Q: What does DFT (r2SCAN) give for Ba4PdTi2O10 (Cmce)?
A: The Ba 5p electron count per atom (filled states) is 5.9, the normalized first moment of the occupied Ba 5p projected density of states about the VBM is -10.90 eV, the Pd 4d electron count per atom (filled states) is 7.9, the normalized first moment of the occupied Pd 4d projected density of states about the VBM is -3.75 eV, the Ti 3d electron count per atom (filled states) is 2.0 and the normalized first moment of the occupied Ti 3d projected density of states about the VBM is -3.10 eV.

Task: estimate the r²SCAN+rVV10 result for CdC10N2H8Br2 (Cmmm).
Answer: N 2p electron count per atom (filled states) 3.6, normalized first moment of the occupied N 2p projected density of states about the VBM -4.55 eV, H 1s electron count per atom (filled states) 0.7, normalized first moment of the occupied H 1s projected density of states about the VBM -6.12 eV, Cd 4d electron count per atom (filled states) 10 and normalized first moment of the occupied Cd 4d projected density of states about the VBM -6.82 eV

Task: estimate the DFT (r2SCAN) result for ScAg2Au (Pmmn).
Answer: Sc 3d electron count per atom (filled states) 1.9, scandium 3d band centre (filled states only, Fermi level at zero) -2.37 eV, Ag 4d electron count per atom (filled states) 9.8, silver 4d band centre (filled states only, Fermi level at zero) -5.04 eV, Au 5d electron count per atom (filled states) 9.6 and gold 5d band centre (filled states only, Fermi level at zero) -4.96 eV

Task: estimate the DFT (r2SCAN) result for Pt3VLa2Ge4 (P-4m2).
Answer: La 5d electron count per atom (filled states) 2.1, lanthanum 5d band centre (filled states only, Fermi level at zero) -2.72 eV, La 4f electron count per atom (filled states) 0.2, lanthanum 4f band centre (filled states only, Fermi level at zero) -1.89 eV, V 3d electron count per atom (filled states) 3.8 and vanadium 3d band centre (filled states only, Fermi level at zero) -1.48 eV

Q: What does DFT (r2SCAN) give for P3Te2O12 (R-3)?
A: The P 3p electron count per atom (filled states) is 1.0, the normalized first moment of the occupied P 3p projected density of states about the VBM is -6.29 eV, the Te 5s electron count per atom (filled states) is 1.5, the normalized first moment of the occupied Te 5s projected density of states about the VBM is -9.40 eV, the Te 5p electron count per atom (filled states) is 1.6 and the normalized first moment of the occupied Te 5p projected density of states about the VBM is -7.41 eV.

Task: estimate the r²SCAN+rVV10 result for AgTeSeBr (P21/c).
Answer: Se 4p electron count per atom (filled states) 4.3, normalized first moment of the occupied Se 4p projected density of states about the VBM -3.02 eV, Br 4p electron count per atom (filled states) 5.5 and normalized first moment of the occupied Br 4p projected density of states about the VBM -2.36 eV

Task: estimate the r²SCAN+U result for NbNiLaBaO6 (P1).
Answer: Ba 5p electron count per atom (filled states) 5.9, normalized first moment of the occupied Ba 5p projected density of states about the VBM -10.14 eV, La 5d electron count per atom (filled states) 1.1, normalized first moment of the occupied La 5d projected density of states about the VBM -2.69 eV, La 4f electron count per atom (filled states) 0.2 and normalized first moment of the occupied La 4f projected density of states about the VBM -1.76 eV

Task: estimate the DFT (r2SCAN) result for Au3Ge2Sb2 (P-1).
Answer: Sb 5s electron count per atom (filled states) 1.8, antimony 5s band centre (filled states only, Fermi level at zero) -9.21 eV, Sb 5p electron count per atom (filled states) 3.3 and antimony 5p band centre (filled states only, Fermi level at zero) -3.29 eV

Q: What does DFT (r2SCAN) give for PbRb2F6 (P-3m1)?
A: The F 2p electron count per atom (filled states) is 5.6 and the normalized first moment of the occupied F 2p projected density of states about the VBM is -0.75 eV.

Task: estimate the r²SCAN+U result for Eu2BiFeO7 (Imma).
Answer: Eu 5d electron count per atom (filled states) 1.0, europium 5d band centre (filled states only, Fermi level at zero) -3.66 eV, Eu 4f electron count per atom (filled states) 6.3, europium 4f band centre (filled states only, Fermi level at zero) -1.30 eV, Bi 6s electron count per atom (filled states) 1.0 and bismuth 6s band centre (filled states only, Fermi level at zero) -10.03 eV

Q: What does r²SCAN+U give for BiFe6O26P6 (Pm)?
A: The Bi 6s electron count per atom (filled states) is 1.9, the bismuth 6s band centre (filled states only, Fermi level at zero) is -8.64 eV, the Bi 6p electron count per atom (filled states) is 1.2, the bismuth 6p band centre (filled states only, Fermi level at zero) is -4.67 eV, the Fe 3d electron count per atom (filled states) is 5.6 and the iron 3d band centre (filled states only, Fermi level at zero) is -5.69 eV.

Q: What does r²SCAN+rVV10 give for C20H18O2 (P-1)?
A: The C 2p electron count per atom (filled states) is 2.8, the normalized first moment of the occupied C 2p projected density of states about the VBM is -4.29 eV, the H 1s electron count per atom (filled states) is 0.7, the normalized first moment of the occupied H 1s projected density of states about the VBM is -5.13 eV, the O 2p electron count per atom (filled states) is 4.6 and the normalized first moment of the occupied O 2p projected density of states about the VBM is -3.70 eV.

Q: What does DFT (r2SCAN) give for Ni3Ta2S8 (Pbam)?
A: The Ni 3d electron count per atom (filled states) is 8.6, the normalized first moment of the occupied Ni 3d projected density of states about the VBM is -1.96 eV, the Ta 5d electron count per atom (filled states) is 3.8, the S 3p electron count per atom (filled states) is 4.5 and the normalized first moment of the occupied S 3p projected density of states about the VBM is -3.28 eV.

Task: estimate the r²SCAN+U result for MnC2O6 (P21/c).
Answer: Mn 3d electron count per atom (filled states) 4.8, normalized first moment of the occupied Mn 3d projected density of states about the VBM -4.11 eV, C 2p electron count per atom (filled states) 1.4, normalized first moment of the occupied C 2p projected density of states about the VBM -6.11 eV, O 2p electron count per atom (filled states) 4.7 and normalized first moment of the occupied O 2p projected density of states about the VBM -3.40 eV

Task: estimate the DFT (r2SCAN) result for CaMgIn6 (P-6m2).
Answer: In 5s electron count per atom (filled states) 1.3, indium 5s band centre (filled states only, Fermi level at zero) -4.97 eV, In 5p electron count per atom (filled states) 2.1 and indium 5p band centre (filled states only, Fermi level at zero) -3.11 eV

Q: What does DFT (r2SCAN) give for Cu5Pt5Sr2 (Pmmm)?
A: The Pt 5d electron count per atom (filled states) is 9.2, the platinum 5d band centre (filled states only, Fermi level at zero) is -3.03 eV, the Cu 3d electron count per atom (filled states) is 9.8 and the copper 3d band centre (filled states only, Fermi level at zero) is -2.61 eV.

Task: estimate the DFT (r2SCAN) result for IrAgRbF6 (C2).
Answer: Rb 4p electron count per atom (filled states) 6.0, normalized first moment of the occupied Rb 4p projected density of states about the VBM -9.32 eV, Ag 4d electron count per atom (filled states) 9.9, normalized first moment of the occupied Ag 4d projected density of states about the VBM -1.25 eV, Ir 5d electron count per atom (filled states) 6.4 and normalized first moment of the occupied Ir 5d projected density of states about the VBM -3.24 eV

Q: What does DFT (r2SCAN) give for ZrCo4In (F-43m)?
A: The In 5p electron count per atom (filled states) is 2.8 and the indium 5p band centre (filled states only, Fermi level at zero) is -3.46 eV.

Q: What does r²SCAN+U give for CrScF5 (P21/c)?
A: The Sc 3d electron count per atom (filled states) is 1.0, the normalized first moment of the occupied Sc 3d projected density of states about the VBM is -6.26 eV, the Cr 3d electron count per atom (filled states) is 4.3, the normalized first moment of the occupied Cr 3d projected density of states about the VBM is -1.18 eV, the F 2p electron count per atom (filled states) is 5.6 and the normalized first moment of the occupied F 2p projected density of states about the VBM is -5.52 eV.

Task: estimate the DFT (r2SCAN) result for Ni2Mg (P63/mmc).
Answer: Ni 3d electron count per atom (filled states) 8.9 and nickel 3d band centre (filled states only, Fermi level at zero) -2.02 eV

Task: estimate the DFT (r2SCAN) result for In2Y5Si (Pbam).
Answer: Y 4d electron count per atom (filled states) 2.0, yttrium 4d band centre (filled states only, Fermi level at zero) -1.58 eV, In 5s electron count per atom (filled states) 1.2, indium 5s band centre (filled states only, Fermi level at zero) -5.64 eV, In 5p electron count per atom (filled states) 2.6 and indium 5p band centre (filled states only, Fermi level at zero) -1.53 eV

Task: estimate the DFT (r2SCAN) result for Mg2CuAgAs2 (Pm).
Answer: As 4p electron count per atom (filled states) 4.5 and arsenic 4p band centre (filled states only, Fermi level at zero) -3.65 eV

Q: What does DFT (r2SCAN) give for LaGa2Al6 (P4/mmm)?
A: The La 5d electron count per atom (filled states) is 2.2, the lanthanum 5d band centre (filled states only, Fermi level at zero) is -2.42 eV, the La 4f electron count per atom (filled states) is 0.2, the lanthanum 4f band centre (filled states only, Fermi level at zero) is -1.57 eV, the Ga 4s electron count per atom (filled states) is 1.0 and the gallium 4s band centre (filled states only, Fermi level at zero) is -6.83 eV.

Q: What does r²SCAN+rVV10 give for Cs2HgCd2Se4 (C2/m)?
A: The Cs 5p electron count per atom (filled states) is 6.0, the normalized first moment of the occupied Cs 5p projected density of states about the VBM is -8.58 eV, the Hg 5d electron count per atom (filled states) is 10, the normalized first moment of the occupied Hg 5d projected density of states about the VBM is -6.56 eV, the Cd 4d electron count per atom (filled states) is 10 and the normalized first moment of the occupied Cd 4d projected density of states about the VBM is -8.23 eV.

Q: What does r²SCAN+U give for green phase CuGd2BaO5?
A: The Cu 3d electron count per atom (filled states) is 9.2, the normalized first moment of the occupied Cu 3d projected density of states about the VBM is -3.58 eV, the O 2p electron count per atom (filled states) is 5.0 and the normalized first moment of the occupied O 2p projected density of states about the VBM is -1.99 eV.

Task: estimate the DFT (r2SCAN) result for AlFeLa (C2/m).
Answer: La 5d electron count per atom (filled states) 2.4, lanthanum 5d band centre (filled states only, Fermi level at zero) -2.02 eV, La 4f electron count per atom (filled states) 0.2, lanthanum 4f band centre (filled states only, Fermi level at zero) -1.37 eV, Fe 3d electron count per atom (filled states) 6.8 and iron 3d band centre (filled states only, Fermi level at zero) -2.28 eV

Task: estimate the DFT (r2SCAN) result for Wadsley–Roth Nb9O25P (I-4).
Answer: Nb 4d electron count per atom (filled states) 2.5, normalized first moment of the occupied Nb 4d projected density of states about the VBM -3.74 eV, P 3p electron count per atom (filled states) 1.0, normalized first moment of the occupied P 3p projected density of states about the VBM -5.31 eV, O 2p electron count per atom (filled states) 4.8 and normalized first moment of the occupied O 2p projected density of states about the VBM -2.48 eV

Q: What does DFT (r2SCAN) give for Mn3Al (Fm-3m)?
A: The Mn 3d electron count per atom (filled states) is 5.6, the manganese 3d band centre (filled states only, Fermi level at zero) is -3.43 eV, the Al 3p electron count per atom (filled states) is 3.1 and the aluminum 3p band centre (filled states only, Fermi level at zero) is -3.27 eV.

Q: What does DFT (r2SCAN) give for Al2Ga2AgY (P-3m1)?
A: The Y 4d electron count per atom (filled states) is 2.3, the yttrium 4d band centre (filled states only, Fermi level at zero) is -2.79 eV, the Ag 4d electron count per atom (filled states) is 9.7, the silver 4d band centre (filled states only, Fermi level at zero) is -6.00 eV, the Ga 4s electron count per atom (filled states) is 1.1 and the gallium 4s band centre (filled states only, Fermi level at zero) is -7.18 eV.

Q: What does DFT (r2SCAN) give for IrFe2Hf3 (P4/mmm)?
A: The Hf 5d electron count per atom (filled states) is 3.1, the hafnium 5d band centre (filled states only, Fermi level at zero) is -2.67 eV, the Fe 3d electron count per atom (filled states) is 6.9, the iron 3d band centre (filled states only, Fermi level at zero) is -1.63 eV, the Ir 5d electron count per atom (filled states) is 8.0 and the iridium 5d band centre (filled states only, Fermi level at zero) is -3.66 eV.

Task: estimate the r²SCAN+rVV10 result for BaPuS3 (Pnma).
Answer: Ba 5p electron count per atom (filled states) 6.0, normalized first moment of the occupied Ba 5p projected density of states about the VBM -12.23 eV, Pu 6d electron count per atom (filled states) 2.5, Pu 5f electron count per atom (filled states) 5.1, normalized first moment of the occupied Pu 5f projected density of states about the VBM -1.38 eV and S 3p electron count per atom (filled states) 4.7

Q: What does r²SCAN+rVV10 give for C4H18Ca2Cl4O8 (P21/c)?
A: The H 1s electron count per atom (filled states) is 0.5, the normalized first moment of the occupied H 1s projected density of states about the VBM is -5.63 eV, the C 2p electron count per atom (filled states) is 2.6, the normalized first moment of the occupied C 2p projected density of states about the VBM is -4.79 eV, the O 2p electron count per atom (filled states) is 4.9 and the normalized first moment of the occupied O 2p projected density of states about the VBM is -3.78 eV.